Simulation summary

Calculations on the (0 0 1) surface plane of LiScSi$_2$O$_6$ pyroxene (C2/c, #15) (10.1 Å thin film) with r²SCAN+D3(BJ) yield a VBM depth below vacuum of 6.03 eV.
Calculations on the (010) surface of BaCaSi (Pnma) (12.5 Å film) with BLYP yield a VBM depth below vacuum of 2.50 eV.
Calculations on the (1 1 1) surface plane of antifluorite dimagnesium carbide (18.8 Å thin film) with LDA yield a VBM depth below vacuum of 2.85 eV.
Calculations on a (001) film of LuVO4 (about 8 Å thick (on the ordered crystal's own axes)) with HSE06 yield a VBM depth below vacuum of 8.44 eV.
Calculations on neutral $\mathrm{S_{W}}$ (6-fold site) in a sheet of WSTe (36-atom simulation cell) with optB86b-vdW yield a VBM depth below vacuum of 4.89 eV.
Calculations on the (0 1 0) surface plane of monoclinic K$_2$CaSn$_2$S$_4$ (C2/m, #12) (6.0 Å thin film) with N12-SX yield a VBM depth below vacuum of 4.43 eV.
Calculations on the (11-20) surface plane of rhombohedral ordered PbS$_{0.5}$Te$_{0.5}$ (R3m, #160) (10.6 Å thin film) with PBEsol yield a VBM depth below vacuum of 4.63 eV.
With LDA, we obtain for the (1 0 0) surface plane of tetragonal Pb$_2$OF$_2$ (P4$_2$/nmc, #137) (12.3 Å thin film) a VBM depth below vacuum of 6.78 eV.
Calculations on the (11-20) surface of InAlTe2 (R3m) (10.1 Å film) with LDA yield a VBM depth below vacuum of 4.94 eV.
Calculations on the (0 1 0) surface plane of orthorhombic CaInBr$_3$ (Cmcm, #63) (13.8 Å thin film) with HSE06 yield a VBM depth below vacuum of 6.37 eV.
With vdW-DF3-opt1, we obtain for the (010) surface of Sr2Zn3O5 (Immm) (6.3 Å film) a VBM depth below vacuum of 4.61 eV.
With mTASK, we obtain for the (1 0 0) surface plane of monoclinic CsNaZnS$_2$ (C2/c, #15) (10.0 Å thin film) a VBM depth below vacuum of 4.58 eV.